Computed values

neodymium aluminum hydride (NdAlH6) (R-3m), (11-20) slab, 6.3 Å film by PBEsol+SOC → ionisation energy 4.80 eV
cesium thallium chloride (Cs4TlCl5) (I4), (110) slab, 15.1 Å film by HSE06 → ionisation energy 5.67 eV
Sb2SSe2 (R-3m), 2D sheet, 2 layers by HSEsol → ionisation energy 5.59 eV
Ga2NP (Pmc2_1), (110) slab, 6.1 Å film by r²SCAN+D3(BJ)-ATM → ionisation energy 5.75 eV
Na2ZnSiSe4 (I-4), (100) slab, 10.0 Å film by PBEsol → ionisation energy 5.74 eV
copper aluminum fluoride (CuAlF6) (R-3), (11-20) slab, 9.7 Å film by LDA+U → ionisation energy 10.16 eV
copper tin chloride (Cu2SnCl6) (R3), 2D sheet, 4 layers by r²SCAN+rVV10 (remark: doubtful) → ionisation energy 5.83 eV
barium zinc phosphide (Ba3Zn2P4) (C2/m), (010) slab, 6.5 Å film by HSE03 (remark: doubtful: the cells may differ in a second way, such as a distortion that only some of them made, so their differences needn't come from the stated change) → ionisation energy 2.92 eV
BiAsS3 (Pnma), (001) slab, 6.5 Å film by HISS → ionisation energy 6.52 eV
AsP (P21/m), sheet, 2 layers by r²SCAN+D3(BJ) → ionisation energy 5.51 eV
SrPtPoO6 (P312), (11-20) slab, 10.8 Å film by r2SCAN (remark: doubtful: the cell isn't fully relaxed) → ionisation energy 5.99 eV
GaAlAsSb (Pmc2_1), (010) slab, 14.4 Å film by HSE12s → ionisation energy 5.01 eV
MgGe2I6 (C2/m), sheet, 1 layer by rVV10 → ionisation energy 6.02 eV
HfZrS2Te2 (Cm), sheet, 2 layers by r²SCAN+D3(BJ) → ionisation energy 5.11 eV
MgCd3STe3 (R3m), (11-20) slab, 6.7 Å film by HSE06 → ionisation energy 6.01 eV
Li2CaI4 (C2/m), (110) surface, 8.6 Å film by HSE06 → ionisation energy 7.17 eV